{"formula": "GaN with SiO2 films on its polar faces", "case": "N atom (bonded to 1 H at 1.01 Å and 3 Ga at 1.96 to 1.97 Å; bonded to the added H; 3.7 Å into the GaN from the interface at the Ga face (0001) of GaN) at interstitial H (charge +1; 4.7 Å into the GaN from the interface at the Ga face (0001) of GaN) in a stack", "xc": "PBEsol ΔSCF on HSE06 geometries", "remark": "atoms' shifts narrowly missed their lab check; one small model of the interface", "N 1s CLS vs. the mean BE in the defect-free GaN interior [eV]": 1.04, "nitrogen 1s chemical shift excluding final-state screening, referred to the average photoemission line inside the GaN without the defect [eV]": 0.69, "total N 1s BE shift minus its initial-state part (ref. mean line inside defect-free GaN) [eV]": 0.35}
{"formula": "F/a-Al2O3 at 7.2 F atoms nm⁻²", "case": "N atom (bonded to 2 C and Si, and to Al of the surface) of intact adsorbed SiH(NMe2)3, coverage = 0.90/nm2", "xc": "r²SCAN ΔSCF on r²SCAN+rVV10 geometries", "remark": "not checked against measurements; one small patch, and a learned potential made the glass; the surface is metastable, as it has a lower form", "ΔBE(N 1s) vs. N bonded to 2 C and Si in SiH(NMe2)3(g) [eV]": 2.23, "N 1s core-electron binding-energy shift excluding final-state relaxation, relative to N coordinated by 2 C and Si in gas-phase SiH(NMe₂)₃ [eV]": 3.19, "final-state (screening) part of the N 1s shift (relative to N bonded to 2 C and Si in gaseous SiH(NMe2)3) [eV]": -0.96}